Computed values

triclinic CuTeF6 (space group P-1, no. 2) by r2SCAN meta-GGA -> gap slope with pressure 125 meV/GPa
triclinic Fe3(AsO4)2(O2)4 (space group P-1, no. 2) by r²SCAN+U -> gap slope with pressure -76.8 meV/GPa, computed gap slope with log volume 2.76 eV, computed least direct gap slope with log volume 2.37 eV, log moment slope with log volume 0.22, hydrostatic bulk modulus 35.9 GPa
monoclinic SmVO3 (space group P21/c, no. 14) by r²SCAN+U (remark: 4f levels left out; 4f moments left out) -> gap slope with pressure -3.7 meV/GPa, computed gap slope with log volume 0.72 eV, computed least direct gap slope with log volume 0.75 eV, log moment slope with log volume 0.28, hydrostatic bulk modulus 196 GPa
triclinic MnP2S8 (space group P-1, no. 2) by r²SCAN+rVV10 -> gap slope with pressure 47.4 meV/GPa, computed gap slope with log volume -0.78 eV, computed least direct gap slope with log volume -1.28 eV, log moment slope with log volume 0.29